First-principles data

r²SCAN run on AgYZn2 (No. 63) finished: permittivity at 633 nm (ε1) = -6.5, permittivity at 633 nm (ε2) = 12
r²SCAN run on PdPt2Au9 (P4/mmm) finished: permittivity at 633 nm (ε1) = -7.2, permittivity at 633 nm (ε2) = 14
r²SCAN run on Ag4In2La (No. 139) finished: permittivity at 633 nm (ε1) = -5.6, permittivity at 633 nm (ε2) = 25
r²SCAN run on La6Co2Ru (C2/m) finished: permittivity at 633 nm (ε1) = 2.1, permittivity at 633 nm (ε2) = 25
r²SCAN run on Au4Ba3Pd2 (No. 12) finished: permittivity at 633 nm (ε1) = 2.8, permittivity at 633 nm (ε2) = 10
r²SCAN run on AgRh2Zr (No. 123) finished: permittivity at 633 nm (ε1) = 24, permittivity at 633 nm (ε2) = 29
r²SCAN run on Sr7Sn3O2 (Cmmm) finished: permittivity at 633 nm (ε1) = 5.4, permittivity at 633 nm (ε2) = 9.6
r²SCAN run on La3Pd2Sn4 (No. 12) finished: permittivity at 633 nm (ε1) = 2.7, permittivity at 633 nm (ε2) = 15
r²SCAN run on La2Mg3Sn2 (No. 12) finished: permittivity at 633 nm (ε1) = 1.8, permittivity at 633 nm (ε2) = 22
r²SCAN run on NaTl (P63/mmc) finished: permittivity at 633 nm (ε1) = -13, permittivity at 633 nm (ε2) = 16
r²SCAN run on Ag3SrZn2 (No. 63) finished: permittivity at 633 nm (ε1) = -15, permittivity at 633 nm (ε2) = 15
r²SCAN run on Fe3Nb2Ni (No. 194) finished: permittivity at 633 nm (ε1) = -5.1, permittivity at 633 nm (ε2) = 33
r²SCAN run on B2InNb3 (No. 194) finished: permittivity at 633 nm (ε1) = 6.1, permittivity at 633 nm (ε2) = 18
r²SCAN run on Li15Si4 (No. 220) finished: permittivity at 633 nm (ε1) = 5.0, permittivity at 633 nm (ε2) = 12
r²SCAN run on RhPdZn2 (P4/mmm) finished: permittivity at 633 nm (ε1) = -4.6, permittivity at 633 nm (ε2) = 19
r²SCAN run on Pt2SnSb (P-6m2) finished: permittivity at 633 nm (ε1) = -7.8, permittivity at 633 nm (ε2) = 20